First-principles data

PET-OMat-S (machine-learned potential) run on Ag₂Au (space group Immm, No. 71) finished: formation energy = -0.06 eV/atom
PET-OMat-S (machine-learned potential) run on Rh₂Ni₂AsP (space group P4mm, No. 99) finished: formation energy = -0.52 eV/atom